Simulation summary

When B4PAs2Sb (Cm) is calculated with r2SCAN, the lattice constant a is 11.32 Å, the lattice constant b is 3.417 Å, the lattice constant c is 5.942 Å, the density is 5.072 g/cm³, the mean distance to the nearest neighbour is 2.040 Å and the β of the conventional cell is 99.90 °. We ran HSE06 on the (100) surface of VAlO3 (P21/m) (9.8 Å film) (remark: not the ground state) and found that its net moment is 0.40 μB/atom. We ran PBEsol on Y3IrPdAgIn3 (P3) and found that its density of states within about 0.4 eV of the Fermi level is 0.548 states/eV per atom. When the (001) surface of TlFeBr3 (Pnma) (15.1 Å film) is calculated with PBEsol, the work function is 4.61 eV. We ran HISS on a neutral Y-on-Cu antisite in Mg11YCu (C2/m) (supercell size: 52 atoms) and found that its density of states within about 0.4 eV of the Fermi level is 0.382 states/eV per atom. When Sr6Se2Te3S (Cm) is calculated with PET-OMAD-S (machine-learned potential), the energy of formation is -1.91 eV/atom. As measured, SnS2 (P-3m1) has an electron affinity of 4.2 eV. When a sheet of 2H-SnS2 (P-3m1) (3 layers) is calculated with PBEsol+D3, the electron affinity is 5.22 eV. When O-site N in a sheet of chromium(III) oxide chloride (25% N substitution) is calculated with PBEsol, the net spin moment of the cell is 11 μB and the largest spin moment on one atom is 2.663 μB. We ran optPBE-vdW on a neutral Al-site vacancy in strontium thioaluminate (Cccm) (relative to the pure elements, supercell of 28 atoms) (remark: doubtful) and found that its defect formation energy is 5.53 eV. We ran r2SCAN on a neutral Se interstitial in W3MoS7Se (Pm) (supercell size: 24 atoms) (remark: doubtful: the cells may differ in a second way, such as a distortion that only some of them made, so their differences needn't come from the stated change) and found that its computed widest gap near the Fermi level is 0.504 eV and its computed gap between filled and empty levels is 0.504 eV. We ran HSE06 on a sheet of MgSnGe2O6 (R3) (3 layers) and found that its computed band gap is 3.99 eV. When MnCoAl (P4/nmm) is calculated with r2SCAN, the net moment is 0.63 μB/atom. We ran r2SCAN on the (010) facet of Co2Hf3Ge4 (C2/m) (slab thickness = 6.0 Å) (remark: doubtful) and found that its work function is 4.41 eV. When a neutral Sc-on-Zn antisite in ScPt2Zn3 (P6/mmm) (relative to the pure elements, supercell of 36 atoms) is calculated with PBEsol, the defect formation energy is -0.30 eV. We ran HSE06 on the (110) surface of Ca2Mg3Y (P4/mmm) (10.8 Å film) and found that its work function is 3.30 eV. When gamma-Ba4Ta2O9 (P6_3/m) is calculated with SevenNet-l3i5 (machine-learned potential), the energy of formation is -2.96 eV/atom. We ran HSE12 on the (101) facet of VMoTaO6 (P-42_1m) (slab thickness = 8.3 Å) and found that its computed smallest direct gap is 1.246 eV. We ran HSE06+D3(BJ) on W-site Co in tungstenite (tungsten(IV) sulfide) (P6_3/mmc) (site fraction 1/8) (remark: doubtful) and found that its net spin moment of the cell is 3 μB. When a neutral S-on-Se antisite (site 2 of 5) in TaSn2SSe5 (P3m1) (relative to the pure elements, supercell of 36 atoms) is calculated with rVV10, the defect formation energy is -0.35 eV. We ran WC on CoIn4 (Pm-3m) and found that its density of states within about 0.4 eV of the Fermi level is 0.496 states/eV per atom. We ran N12 on Ge-site Pb in CoTl2GeO6 (R3) (site fraction 1/4) (remark: doubtful: it includes the strain energy of another functional's geometry) and found that its substitution energy is 2.86 eV. When a neutral Se interstitial in TiSn2PtSe8 (P1) (24-atom cell) is calculated with HSE06, the density of states within about 0.4 eV of the Fermi level is 0.143 states/eV per atom. When Zn2CdHgTeSe3 (Cm) is calculated with PBEsol, the energy of mixing from Zn2CdHgSe4 and Zn2CdHgTe4 in the I-42m structure is 8.456 meV/atom. When the (110) facet of CsIF (I4/mmm) (slab thickness = 12.3 Å) is calculated with r2SCAN, the computed smallest direct gap is 2.438 eV. Measurements on Mn2As (Cu2Sb (C38) type, P4/nmm) find an ordered moment of 3.5 μB (for Mn, 298 K, B site, neutron diffraction). When dimanganese arsenide (F-43m) is calculated with r2SCAN, the density of states within about 0.2 eV of the Fermi level is 0.591 states/eV per atom, the mean Fermi velocity is 3.851 10⁵ m/s, the spin polarisation near the Fermi level is -43.98 % and the largest spin moment on one atom is 3.492 μB. When the (11-20) surface of La2Pt2SbP (P3m1) (8.8 Å film) is calculated with r2SCAN, the ionization energy is 3.86 eV. We ran LDA on Te-site Cu (site 1 of 5) in Ga7Te10 (R32) (site fraction 1/20) (remark: doubtful: it includes the strain energy of another functional's geometry) and found that its substitution energy is 2.40 eV. When Sn-site Al in PdAu6Sn (P-6m2) (site fraction 1/6) is calculated with r2SCAN, the lattice constant a is 5.807 Å, the lattice constant c is 4.825 Å, the mean distance from the doped site to its 12 nearest neighbours is 2.852 Å and the change in volume per atom is -0.893 %. We ran r2SCAN+rVV10+SOC on Bi substituting for As in Pd7ZnAs2Te2 (I4/mmm) (1 in 4) (remark: doubtful: it includes the strain energy of another functional's geometry) and found that its substitution energy is 0.65 eV. When the (110) facet of Ni5As (C2/m) (slab thickness = 8.1 Å) is calculated with LDA (VWN) (remark: doubtful: it includes the strain energy of another functional's geometry), the surface energy is 2.04 J/m2. We ran HISS on a neutral Mn-site vacancy (site 1 of 2) in SrMnBi2 (C2) (supercell size: 32 atoms) (remark: doubtful) and found that its net spin moment of the cell is 5 μB. We ran r2SCAN on chalcopyrite CuAlSe2 (I-42d) and found that its hole mass (harmonic mean over directions) is 0.489 m_e, its shear modulus (Hill average) is 31.48 GPa, its Young's modulus (Hill average) is 82.42 GPa, its elastic constant C11 is 97.18 GPa, its elastic constant C12 is 56.77 GPa and its elastic constant C13 is 59.87 GPa.